| formula | space group | system | theory | remark | result |
|---|---|---|---|---|---|
| cesium–gold neutral-atom pair in isolation | - | lowest-lying state found, measured from the free-atom dissociation limit | scalar-relativistic r²SCAN | not checked against measurements | E_int at R = 0.4 Å 9107.1 eV; E_int at R = 0.45 Å 6375.0 eV; E_int at R = 0.5 Å 4620.1 eV; E_int at R = 0.6 Å 2581.9 eV; E_int at R = 0.7 Å 1495.0 eV; E_int at R = 0.8 Å 905.4 eV |
| pristine anatase TiO2(101) | - | ordered monolayer of the amine C12H27N (R-NH2 → RNH2*, R = dodecyl), 3.45 × 10¹⁴ molecules/cm², 2 per cell | BEEF-vdW on rev-vdW-DF2 geometries | this kind of calculation missed its lab check; such changes were mostly too negative | work function change upon coating (vacuum level shift, no band bending) -2.25 eV |
| Ga DB (As_2O back-bonded) near Al2O3/GaAs(001) with Ga termination | - | 0.5 Å into the GaAs from interface 2, the lower cation-terminated (001) face of GaAs against Al2O3, total charge 0, reaction: Ga• + H2 → Ga-H + H | r²SCAN + harmonic transition-state theory | one path at one site in one model; the released atom ends up bonded, not free; only H's modes are counted; no tunnelling; not checked against measurements | forward H/D kinetic isotope effect at 125 °C 4.0; forward H/D kinetic isotope effect at 400 °C 2.7; reverse-rate isotope ratio, H over D, at T = 125 °C 2.6; reverse-rate isotope ratio, H over D, at T = 400 °C 1.9 |
| beta-silicon nitride | P6_3/m | oxygen interstitial, charge +1, spin 1/2, about C1 symmetry, nucleus: N with 3 Si at 1.70 to 1.75 Å, 3.29 Å from the atom with the most spin | PBEsol on HSE06 geometries | - | isotropic part of the nitrogen-14 hyperfine tensor 5.22 MHz; b(¹⁴N) in A∥ = a + 2b 1.53 MHz; ¹⁴N quadrupole coupling constant e²qQ/h -2.03 MHz; integrated spin magnetization in the atom's Voronoi volume 0.028 electrons |
| N dangling bond (backed by three Al) near the interface of Al2O3 on Al0.25Ga0.75N(0001) | - | 1.1 Å into the Al0.25Ga0.75N from interface 2, the N face, (000-1), of Al0.25Ga0.75N against Al2O3, total charge 0, reaction: N• + H2 → N-H + H | HSE | one path at one site in one model; the start was held apart, and is no minimum; the H2 is bound to the site; the released atom ends up bonded, not free; a doubtful saddle; no saddle lies above both ends; not checked against measurements | forward activation energy 0.00 eV |
| amorphous Ga-Zn oxide (Ga:Zn = 5:1) | - | O vacancy holding one H (charge 0; as H on metal; the missing O was bonded to 3 Ga; nearest metals Ga at 1.7 Å, Ga at 2.2 Å, Ga at 2.4 Å, Ga at 3.1 Å and Zn at 3.5 Å) | r²SCAN | not checked against measurements; a learned potential made the glass; this form is never the stable one in HSE06 | RMS field spread σ_B of the whole In, Ga and H EPR hyperfine pattern about its center of gravity 152.2 mT; RMS field spread σ_B of the whole In, Ga and H EPR hyperfine pattern about its center of gravity (largest single-nucleus contribution excluded) 8.7 mT; normalized participation ratio of the spin density (~170-atom cell) 0.023 |
| NiZnSb | F-43m | - | r²SCAN | not checked against measurements | electron-phonon coupling strength λ 0.320; electron–phonon transport coupling parameter 0.315; Allen-Dynes logarithmic average phonon frequency 14.3 meV |
| amorphous indium-gallium oxide (3:1 In:Ga) | - | In atom (with a share of the trapped electrons; neighbours O at 2.11, 2.12, 2.17 and 2.19 Å; nearest metal Ga at 2.91 Å; 2.16 Å from the defect) at an O vacancy (charge 0; the missing O was bonded to 2 In and 1 Ga; nearest metals Ga at 1.6 Å, In at 2.2 Å, In at 2.6 Å, Ga at 3.0 Å and In at 3.6 Å) | HSE06 on r²SCAN geometries | such values missed their lab check, which had only other elements; a learned potential made the glass | indium-115 quadrupolar coupling C_Q -159 MHz; η (EFG) 0.78 |
| N2H4 on the (110) surface of molybdenum precovered with 8.0 oxygen atoms per nm² | - | 1.12 nm² of surface per periodic cell | optB88-vdW//rev-vdW-DF2 | the same calculation in rev-vdW-DF2 missed its lab check on clean surfaces | adsorption energy (negative values indicate binding) -1.78 eV; shift in adsorption energy vs. the clean surface (positive if weaker) -0.06 eV |
| hydrogen-passivated Si0.5Ge0.5(100)-(2×1) surface with a single H on every dimer atom | - | reaction Si-H* + SiH4 → Si-SiH3* + H2, cell footprint 1.22 nm² | r²SCAN+rVV10 | one random arrangement of the alloy; other bonds change too | length of the new Si-Si bond in the product 2.33 Å |
| the reaction SiBrCl* → SiBr* + Cl* on Si-terminated TaSi2(10-12) | - | - | harmonic transition-state theory on r²SCAN+rVV10//rev-vdW-DF2 | the same calculation in rev-vdW-DF2 missed its lab check on barriers; the saddle is mainly another motion than the bond's breaking | lg(k_fwd/s⁻¹) at 200 °C 9.3; lg(k_fwd/s⁻¹) at 300 °C 9.8; lg(k_fwd/s⁻¹) at 400 °C 10.1; log10 of the backward rate constant in site⁻¹ s⁻¹ at 300 °C and unit coverages 2.7 |
| melt-quenched amorphous InGaZnO4 (quench rate 3 K/ps) | - | O atom (bonded to 1 In, 1 Ga and 1 Zn; 2.87 Å from the defect) at interstitial H (charge -1; as a hydroxyl; nearest metals Ga at 2.4 Å, In at 2.7 Å, Ga at 2.7 Å, In at 2.9 Å and Ga at 3.2 Å) | r²SCAN | not checked against measurements; a learned potential made the glass; it may ionize in a larger cell; metals trap two of the electrons, and in HSE06 such forms are almost never as stable as charge +1; without the cell's charged background, about 0.2 eV higher per unit of positive charge; with the core hole its sign may differ | O 1s binding energy shift without final-state effects, relative to the O average in the defect-free film -0.22 eV; O 1s binding energy shift without final-state effects, relative to the same atom in the absence of the defect 0.11 eV |
| amorphous In-Ga-Zn oxide (In:Ga:Zn = 1:1:4) | - | O atom (bonded to 1 In and 3 Zn; 3.97 Å from the defect) at an O vacancy holding one H (charge -1; as H on metal; the missing O was bonded to 2 Ga and 1 Zn; nearest metals Ga at 1.8 Å, Zn at 1.9 Å, Ga at 2.7 Å, Ga at 3.1 Å and Ga at 3.4 Å) | HSE06 on r²SCAN geometries | such values missed their lab check; a learned potential made the glass; it may ionize in a larger cell; metals trap two of the electrons, and in HSE06 such forms are almost never as stable as charge +1 | ¹⁷O quadrupole coupling C_Q (eQV_zz/h) 2.93 MHz |
| clean (110)-oriented GaAs surface | - | neutral Zn atom on Ga's site, cell cross-section 1.35 nm² parallel to the surface | r²SCAN+rVV10 | - | avg. Zn-host bond length (top atomic layer) 2.40 Å; average Zn–host bond length for Zn in the second atomic layer 2.47 Å; average Zn–host bond length for Zn in the third atomic layer 2.44 Å; mean length of the Zn atom's bonds to the host (in the fourth atomic layer) 2.43 Å; mean bond length ⟨d(Zn–host)⟩ for Zn at a site in the 6th atomic layer 2.43 Å |
| CpH adsorbed on N-terminated ε-TaN(10-11) | - | - | detailed balance with unit sticking on rev-vdW-DF2 | this method missed its lab check on binding energies | log10(k_des/s⁻¹) at 200 °C -9.7; log10(k_des/s⁻¹) at 300 °C -4.8; log10(k_des/s⁻¹) at 400 °C -1.3 |
| zirconium aluminum carbide Zr5Al3C | P6_3/mcm | structure optimized with r2SCAN | PBEsol + Boltzmann transport with a constant relaxation time | the same calculation in r2SCAN missed its lab check on Hall coefficients for a constant mean free path; so anisotropic that a polycrystal's value can lie far from the mean | ordinary R_H (B ∥ a, B → 0, 295 K) -3.46 ×10⁻¹⁰ m³/C; R_H (ordinary, B → 0, B ∥ c, T = 295 K, negative if electron-like) 8.54 ×10⁻¹⁰ m³/C; ordinary ⟨R_H⟩ (295 K, B → 0, orientation average) 0.542 ×10⁻¹⁰ m³/C |